Simulation summary

## wurtzite AlN with Sr on 4.17% of the cation sites and Zr on 4.17% of the cation sites, stress-free, one quasi-random Al44Sr2Zr2N48 cell, single domain
DFT-PBEsol results
remark: not checked against measurements
stiffness tensor element c$_{11}$: 330 GPa
stiffness tensor element c$_{12}$: 134 GPa
stiffness tensor element c$_{13}$: 112 GPa
stiffness tensor element c$_{33}$: 303 GPa
stiffness tensor element c$_{44}$: 97 GPa

## wurtzite-type AlN with magnesium substituted on 16.7% and hafnium on 16.7% of the cation sites, (0001) film, -3% epitaxial strain, one Al$_{32}$Mg$_8$Hf$_8$N$_{48}$ SQS supercell, single-domain state
DFT (r2SCAN) results
remark: not checked against measurements
stiffness tensor element c$_{11}$: 344 GPa
stiffness tensor element c$_{12}$: 162 GPa
stiffness tensor element c$_{13}$: 122 GPa
stiffness tensor element c$_{33}$: 312 GPa
stiffness tensor element c$_{44}$: 81 GPa

## wurtzite ZnO doped with 8.33% Ca on the cation sites, (0001) film, 0% epitaxial strain, one Zn$_{44}$Ca$_4$O$_{48}$ SQS supercell, single-domain state
DFT-PBEsol results
remark: not checked against measurements
stiffness tensor element c$_{11}$: 191 GPa
stiffness tensor element c$_{12}$: 119 GPa
stiffness tensor element c$_{13}$: 107 GPa
stiffness tensor element c$_{33}$: 184 GPa
stiffness tensor element c$_{44}$: 35 GPa

## wurtzite Al$_{0.75}$Sc$_{0.25}$N with Be on 4.17% of the cation sites and O on 4.17% of the anion sites, zero pressure, one Al$_{34}$Sc$_{12}$Be$_2$N$_{46}$O$_2$ SQS, single-domain state
DFT-PBEsol results
remark: not checked against measurements
stiffness tensor element c$_{11}$: 299 GPa
stiffness tensor element c$_{12}$: 139 GPa
stiffness tensor element c$_{13}$: 124 GPa
stiffness tensor element c$_{33}$: 216 GPa
stiffness tensor element c$_{44}$: 98 GPa

## wurtzite ZnO doped with 25% Sr on the cation sites, zero pressure, one Zn$_{36}$Sr$_{12}$O$_{48}$ SQS, single-domain state
DFT (LDA) results
remark: not checked against measurements
stiffness tensor element c$_{11}$: 141 GPa
stiffness tensor element c$_{12}$: 91 GPa
stiffness tensor element c$_{13}$: 88 GPa
stiffness tensor element c$_{33}$: 150 GPa
stiffness tensor element c$_{44}$: 26 GPa

## polar orthorhombic (Pca21) Hf0.5Zr0.5O2 with Ga on 12.5% of the cation sites and compensating vacancies on 3.12% of the O sites, (001) film at 0% biaxial strain, one quasi-random Hf14Zr14Ga4O62 cell, single domain, axis 1 the long one and 3 along the polarization as counted from fluorite
DFT (r2SCAN) results
remark: not checked against measurements; the polar phase is strongly distorted
stiffness tensor element c$_{11}$: 299 GPa
stiffness tensor element c$_{22}$: 363 GPa
stiffness tensor element c$_{33}$: 368 GPa
stiffness tensor element c$_{23}$: 126 GPa
stiffness tensor element c$_{13}$: 89 GPa
stiffness tensor element c$_{12}$: 116 GPa

## Mn-doped polar orthorhombic Hf$_{0.5}$Zr$_{0.5}$O$_2$ (Pca2₁) with Mn on 3.12% of cation sites and charge-compensating vacancies on 1.56% of O sites, cell and ions relaxed to zero stress, single Zr$_{16}$Hf$_{15}$MnO$_{63}$ SQS cell, single-domain state, 1 along the long axis, 3 along P measured from the fluorite phase
DFT-PBEsol results
remark: not checked against measurements
stiffness tensor element c$_{11}$: 361 GPa
stiffness tensor element c$_{22}$: 370 GPa
stiffness tensor element c$_{33}$: 369 GPa
stiffness tensor element c$_{23}$: 125 GPa
stiffness tensor element c$_{13}$: 113 GPa
stiffness tensor element c$_{12}$: 142 GPa

## La-doped polar orthorhombic ZrO$_2$ (Pca2₁) with La on 6.25% of cation sites and charge-compensating vacancies on 1.56% of O sites, (001) thin film under +3% epitaxial strain, equal biaxial, one Zr$_{30}$La$_2$O$_{63}$ SQS supercell, single-domain, Cartesian 1 along the longest lattice vector of the polar cell, 3 along +P with fluorite as the zero of polarization
DFT (LDA) results
remark: not checked against measurements
stiffness tensor element c$_{11}$: 208 GPa
stiffness tensor element c$_{22}$: 320 GPa
stiffness tensor element c$_{33}$: 304 GPa
stiffness tensor element c$_{23}$: 101 GPa
stiffness tensor element c$_{13}$: 69 GPa
stiffness tensor element c$_{12}$: 55 GPa

## ZrO$_2$ (polar orthorhombic, No. 29) doped with Ca and Mo on 3.12% and 3.12% of the cation sites respectively, cell and ions relaxed to zero stress, single Zr$_{30}$CaMoO$_{64}$ SQS cell, single-domain state, 1 along the long axis, 3 along P measured from the fluorite phase
DFT (r2SCAN) results
remark: not checked against measurements
stiffness tensor element c$_{11}$: 282 GPa
stiffness tensor element c$_{22}$: 358 GPa
stiffness tensor element c$_{33}$: 355 GPa
stiffness tensor element c$_{23}$: 111 GPa
stiffness tensor element c$_{13}$: 74 GPa
stiffness tensor element c$_{12}$: 101 GPa

## polar Pca2₁ phase of ZrO$_2$ with 6.25 cat.% Si, (001) thin film under -2% epitaxial strain, equal biaxial, one Zr$_{30}$Si$_2$O$_{64}$ SQS supercell, single-domain, Cartesian 1 along the longest lattice vector of the polar cell, 3 along +P with fluorite as the zero of polarization
r2SCAN+rVV10 results
remark: not checked against measurements
stiffness tensor element c$_{11}$: 370 GPa
stiffness tensor element c$_{22}$: 388 GPa
stiffness tensor element c$_{33}$: 413 GPa
stiffness tensor element c$_{23}$: 144 GPa
stiffness tensor element c$_{13}$: 125 GPa
stiffness tensor element c$_{12}$: 164 GPa

## wurtzite GaN doped with 16.7% Y on the cation sites, (0001) film, 0% epitaxial strain, one Ga$_{40}$Y$_8$N$_{48}$ SQS supercell, single-domain state
r2SCAN+rVV10 results
remark: not checked against measurements
stiffness tensor element c$_{11}$: 288 GPa
stiffness tensor element c$_{12}$: 135 GPa
stiffness tensor element c$_{13}$: 115 GPa
stiffness tensor element c$_{33}$: 283 GPa
stiffness tensor element c$_{44}$: 76 GPa

## wurtzite AlN with Mg on 16.7% of the cation sites and Ta on 8.33% of the cation sites, (0001) film at +1% biaxial strain, one quasi-random Al36Mg8Ta4N48 cell, single domain
DFT-PBEsol results
remark: not checked against measurements
stiffness tensor element c$_{11}$: 303 GPa
stiffness tensor element c$_{12}$: 120 GPa
stiffness tensor element c$_{13}$: 110 GPa
stiffness tensor element c$_{33}$: 231 GPa
stiffness tensor element c$_{44}$: 99 GPa

## wurtzite Al$_{0.67}$Sc$_{0.33}$N doped with 4.17% In on the cation sites, zero pressure, one Al$_{30}$Sc$_{16}$In$_2$N$_{48}$ SQS, single-domain state
r2SCAN+rVV10 results
remark: not checked against measurements
stiffness tensor element c$_{11}$: 305 GPa
stiffness tensor element c$_{12}$: 150 GPa
stiffness tensor element c$_{13}$: 133 GPa
stiffness tensor element c$_{33}$: 206 GPa
stiffness tensor element c$_{44}$: 99 GPa

## wurtzite-type GaN with zinc substituted on 8.33% and titanium on 8.33% of the cation sites, (0001) film, +2% epitaxial strain, one Ga$_{40}$Zn$_4$Ti$_4$N$_{48}$ SQS supercell, single-domain state
r2SCAN+rVV10 results
remark: not checked against measurements
stiffness tensor element c$_{11}$: 308 GPa
stiffness tensor element c$_{12}$: 112 GPa
stiffness tensor element c$_{13}$: 98 GPa
stiffness tensor element c$_{33}$: 315 GPa
stiffness tensor element c$_{44}$: 91 GPa

## wurtzite AlN with Zr on 6.25% of the cation sites and compensating vacancies on 2.08% of the cation sites, (0001) film at +2% biaxial strain, one quasi-random Al44Zr3N48 cell, single domain
DFT-PBEsol results
remark: not checked against measurements
stiffness tensor element c$_{11}$: 315 GPa
stiffness tensor element c$_{12}$: 116 GPa
stiffness tensor element c$_{13}$: 110 GPa
stiffness tensor element c$_{33}$: 237 GPa
stiffness tensor element c$_{44}$: 113 GPa

## wurtzite GaN with Er on 4.17% of the cation sites, stress-free, one quasi-random Ga46Er2N48 cell, single domain
hybrid DFT (HSE06) results
remark: not checked against measurements
stiffness tensor element c$_{11}$: 347 GPa
stiffness tensor element c$_{12}$: 132 GPa
stiffness tensor element c$_{13}$: 103 GPa
stiffness tensor element c$_{33}$: 368 GPa
stiffness tensor element c$_{44}$: 94 GPa

## Mg-doped polar orthorhombic ZrO$_2$ (Pca2₁) with Mg on 3.12% of cation sites and charge-compensating vacancies on 1.56% of O sites, (001) thin film under -3% epitaxial strain, equal biaxial, one Zr$_{31}$MgO$_{63}$ SQS supercell, single-domain, Cartesian 1 along the longest lattice vector of the polar cell, 3 along +P with fluorite as the zero of polarization
DFT-PBEsol results
remark: not checked against measurements
stiffness tensor element c$_{11}$: 430 GPa
stiffness tensor element c$_{22}$: 366 GPa
stiffness tensor element c$_{33}$: 405 GPa
stiffness tensor element c$_{23}$: 158 GPa
stiffness tensor element c$_{13}$: 142 GPa
stiffness tensor element c$_{12}$: 212 GPa

## wurtzite-type GaN with magnesium substituted on 12.5% and hafnium on 12.5% of the cation sites, zero pressure, one Ga$_{36}$Mg$_6$Hf$_6$N$_{48}$ SQS, single-domain state
DFT (LDA) results
remark: not checked against measurements
stiffness tensor element c$_{11}$: 305 GPa
stiffness tensor element c$_{12}$: 138 GPa
stiffness tensor element c$_{13}$: 116 GPa
stiffness tensor element c$_{33}$: 274 GPa
stiffness tensor element c$_{44}$: 81 GPa

## wurtzite AlN, (0001) film at +3% biaxial strain, single domain
DFT (r2SCAN) results
remark: not checked against measurements
stiffness tensor element c$_{11}$: 351 GPa
stiffness tensor element c$_{12}$: 95 GPa
stiffness tensor element c$_{13}$: 103 GPa
stiffness tensor element c$_{33}$: 294 GPa
stiffness tensor element c$_{44}$: 133 GPa

## Gd-doped polar orthorhombic ZrO$_2$ (Pca2₁) with Gd on 12.5% of cation sites and charge-compensating vacancies on 3.12% of O sites, cell and ions relaxed to zero stress, single Zr$_{28}$Gd$_4$O$_{62}$ SQS cell, single-domain state, 1 along the long axis, 3 along P measured from the fluorite phase
r2SCAN+rVV10 results
remark: not checked against measurements; a more distorted form of the stress-free polar phase is lower
stiffness tensor element c$_{11}$: 333 GPa
stiffness tensor element c$_{22}$: 360 GPa
stiffness tensor element c$_{33}$: 373 GPa
stiffness tensor element c$_{23}$: 134 GPa
stiffness tensor element c$_{13}$: 121 GPa
stiffness tensor element c$_{12}$: 143 GPa

## Nd-doped polar orthorhombic HfO$_2$ (Pca2₁) with Nd on 6.25% of cation sites and charge-compensating vacancies on 1.56% of O sites, cell and ions relaxed to zero stress, single Hf$_{30}$Nd$_2$O$_{63}$ SQS cell, single-domain state, 1 along the long axis, 3 along P measured from the fluorite phase
r2SCAN+rVV10 results
remark: not checked against measurements
stiffness tensor element c$_{11}$: 375 GPa
stiffness tensor element c$_{22}$: 384 GPa
stiffness tensor element c$_{33}$: 380 GPa
stiffness tensor element c$_{23}$: 127 GPa
stiffness tensor element c$_{13}$: 114 GPa
stiffness tensor element c$_{12}$: 146 GPa

## wurtzite Al$_{0.75}$Sc$_{0.25}$N doped with 8.33% Ga on the cation sites, (0001) film, +1% epitaxial strain, one Al$_{32}$Sc$_{12}$Ga$_4$N$_{48}$ SQS supercell, single-domain state
r2SCAN+rVV10 results
remark: not checked against measurements
stiffness tensor element c$_{11}$: 317 GPa
stiffness tensor element c$_{12}$: 139 GPa
stiffness tensor element c$_{13}$: 126 GPa
stiffness tensor element c$_{33}$: 231 GPa
stiffness tensor element c$_{44}$: 109 GPa

## wurtzite-type GaN with zinc substituted on 16.7% and titanium on 16.7% of the cation sites, (0001) film, +2% epitaxial strain, one Ga$_{32}$Zn$_8$Ti$_8$N$_{48}$ SQS supercell, single-domain state
DFT (LDA) results
remark: not checked against measurements
stiffness tensor element c$_{11}$: 292 GPa
stiffness tensor element c$_{12}$: 119 GPa
stiffness tensor element c$_{13}$: 109 GPa
stiffness tensor element c$_{33}$: 279 GPa
stiffness tensor element c$_{44}$: 82 GPa

## Yb-doped polar orthorhombic ZrO$_2$ (Pca2₁) with Yb on 18.8% of cation sites and charge-compensating vacancies on 4.69% of O sites, cell and ions relaxed to zero stress, single Zr$_{26}$Yb$_6$O$_{61}$ SQS cell, single-domain state, 1 along the long axis, 3 along P measured from the fluorite phase
hybrid DFT (HSE06) results
remark: not checked against measurements; the polar phase is strongly distorted
stiffness tensor element c$_{11}$: 303 GPa
stiffness tensor element c$_{22}$: 394 GPa
stiffness tensor element c$_{33}$: 372 GPa
stiffness tensor element c$_{23}$: 127 GPa
stiffness tensor element c$_{13}$: 78 GPa
stiffness tensor element c$_{12}$: 119 GPa